{"formula": "monoclinic zirconium oxide", "case": "C interstitial defect, net spin moment: 1 μB for charge -1, 0 μB for charge -2, metastable defect configuration for charge -1", "xc": "r2SCAN", "remark": "one charge is never the lowest (negative U); such barriers missed their lab check, and real ones can be far lower", "classical capture barrier from the configuration-coordinate curves (electron capture at charge -1) [eV]": 0.11, "Marcus capture barrier (electron capture at charge -1) [eV]": 0.10}
{"formula": "clean c-TaN(100) with a distorted structure", "case": "surface Ta atom (bonded to 5 N and H; 0.7 Å below the adsorbate-free surface's top heavy atom) beside intact adsorbed Ta(NMe2)5, surface concentration Γ = 0.65 nm⁻²", "xc": "r2SCAN ΔSCF on r2SCAN+rVV10 geometries", "remark": "its lab check passed, but had no case like this; the thin slab distorts; the surface is metastable, as it has a lower form; partly dissociated, with a bond stretched by over 18%; the slab is probably too thin, so it may be 0.4 eV off; its calibration, in a metal, may not carry over", "core-level Ta 4f7/2 binding energy (from the Fermi level, calibrated to one measured line) [eV]": 23.96}
{"formula": "substitutionally Tl-doped Σ9 (221)[11̄0] symmetric tilt boundary in fcc Au", "case": "0.51 nm² of boundary per Tl atom, tensile test along the boundary normal at T = 0 K, in-plane lattice constants held fixed, 76-site bicrystal, shortest in-plane dimension 5.8 Å, boundary separation 13 Å", "xc": "r2SCAN", "remark": "not checked against measurements; a rearranged structure's, as it gave way in part first, so it may depend much on the loading steps; usually a few % past an instability", "ideal tensile strength (the highest normal stress) [GPa]": 7.0}
{"formula": "amorphous In-Ga-O with In:Ga = 1:1", "case": "O atom (bonded to 2 In and 1 Ga; 2.49 Å from the defect) at an O vacancy with one H 3.0 Å away (charge +1; as H on metal; the missing O was bonded to 2 In and 2 Ga; the metals nearest to the vacant site are In at 2.2 Å, Ga at 2.4 Å, Ga at 2.4 Å, In at 2.8 Å and Ga at 3.4 Å)", "xc": "r2SCAN", "remark": "such values missed their lab check; a learned potential made the glass", "quadrupole coupling C_Q of ¹⁷O [MHz]": 5.33, "field-gradient asymmetry η": 0.49}